DFT results

trigonal Al2GaN2P (P3m1, trigonal), Pb_Al center (site 3 of 4), site fraction 1/16; HSE06; substitution energy 3.96 eV
monoclinic ordered Ga0.75Al0.25P0.5Sb0.375As0.125 (Cm, monoclinic); PET-OMat-S (machine-learned potential); polycrystalline P-wave velocity 4.938 km/s; transverse wave speed cT in a polycrystalline solid 2.869 km/s; elastic Debye temperature θD 327.1 K
NiCuIn4 (P4/mmm), (101) surface, 14.3 Å film; PBEsol; E_vac − EF 4.13 eV
rhombohedral Rh3Ca2As (R-3m, rhombohedral), neutral V_As center, 24-site supercell, all Δμ = 0 relative to the elemental phases; PBEsol; formation enthalpy 3.98 eV
tetragonal AlCuPt2 (P4/mmm, tetragonal), Sc_Pt center, site fraction 1/16; PBEsol; DOS within ~0.4 eV of EF 0.291 states/eV per atom
monoclinic Al3Ca2Si4 (P21, monoclinic); PBEsol; a-axis length 5.627 angstrom; lattice constant b 7.908 angstrom; c-axis lattice parameter 7.906 angstrom
orthorhombic Al2CuNi2Ti (Amm2, orthorhombic), neutral V_Al center (next to 4 Al, 2 Cu, 6 Ni and 2 Ti), 24-site supercell, all Δμ = 0 relative to the elemental phases; LDA (remark: doubtful: it includes the strain energy of another functional's geometry); formation enthalpy 2.21 eV
Cd4Hg2Se3Te3 (P3m1), neutral Cd vacancy (site 3 of 4), 36-atom cell, from the pure elements; PBEsol (remark: doubtful); formation enthalpy 3.02 eV
triclinic Cu11CaSi (P-1, triclinic), neutral H_i center, 26-atom supercell; LDA; DOS within ~0.4 eV of EF 0.307 states/eV per atom
(110)-oriented tetragonal MoHfSi4 surface (P4/mmm, tetragonal), film thickness 4.5 Å; PBEsol; surface energy σ 1.92 J m-2
orthorhombic VZrHf5Sb2 (Amm2, orthorhombic); PBEsol; DOS within ~0.4 eV of EF 0.780 states/eV per atom; Hill-averaged shear modulus GH 46.16 GPa; modulus of elasticity (Hill average) 122.8 GPa; largest normal-mode wavenumber at the simulation cell's Brillouin-zone center 280.3 1/cm; mixing energy relative to Zr6VSb2 and Hf6VSb2 in the P-62m structure 9.835 meV/atom; Poisson's ratio (Voigt–Reuss–Hill average) 0.330
cubic AlMn (Pm-3m, cubic); r2SCAN+rVV10; DOS within ~0.4 eV of EF 0.513 states/eV per atom; spin polarization ratio near the Fermi energy -37.30 %; maximum local spin moment 3.346 μ_B; vs observed: AlMn (τ, P4/mmm): ordered moment 1.94 μB (for Mn)